According to HSE06-D3(BJ)//r2SCAN+rVV10, the reaction Hf(PMe3)2* + 4 F* → Hf vacancy + HfF4(PMe3)2(g) at a top Hf atom (originally bonded to 6 F) on glassy HfF4 (1.39 nm² cell) (remark: not checked against measurements; a state may be metastable; one site of one small amorphous model) has a desorption energy of the etching product of 3.17 eV. At the RPBE//r2SCAN+rVV10 level, the reaction Zr(OiPr)2* + 2 F* → Zr vacancy + ZrF2(OiPr)2(g) at a top Zr atom (originally bonded to 6 F) on (100) face of β-ZrF4 (1.54 nm² cell) (remark: not checked against measurements; a state may be metastable) shows a desorption energy of the etching product of 0.44 eV. According to RPBE//r2SCAN+rVV10, the reaction AlH2* + F* → Al vacancy + AlH2F(g) at a top Al atom (originally bonded to 2 O and 2 F) on amorphous Al2O3 with 7.2 F per nm² (1.11 nm² cell) (remark: not checked against measurements; a state may be metastable; one patch of a glass that a learned potential made; the surface is metastable, as it has a lower form) has a desorption energy of the etching product of 1.48 eV. At the r2SCAN+rVV10 level, the reaction HfH2* + 2 F* → Hf vacancy + HfH2F2(g) at a top Hf atom (originally bonded to 5 F and 1 O) on a-HfO2 with 6.7 F/nm² (1.19 nm² cell) (remark: not checked against measurements; one patch of a glass that a learned potential made; the surface is metastable, as it has a lower form) shows a desorption energy of the etching product of 4.56 eV. At the ωB97M-V//r2SCAN+rVV10 level, the reaction Al(PMe3)2* + 3 F* → AlF3(PMe3)2(g) at the added Al atom (originally bonded to 5 F) on α-AlF3(01-12) with an added AlF3 monomer (1.92 nm² cell) (remark: not checked against measurements; a state may be metastable) shows a desorption energy of the etching product of 3.48 eV. At the RPBE//r2SCAN+rVV10 level, the reaction Zr(C2H5)4* → Zr vacancy + Zr(C2H5)4(g) at a top Zr atom (originally bonded to already come out onto the surface, 6.4 Å from its site, and has 6 F) on fluorinated monoclinic ZrO2(-111) surface at a F coverage of 18.0 nm⁻² (in a rebuilt form of the surface, 1.33 nm² cell) (remark: not checked against measurements; includes a rearrangement of the surface; the surface has many rebuilt forms, and lower ones may exist; the surface is metastable, as it has a lower form) shows a desorption energy of the etching product of -0.19 eV.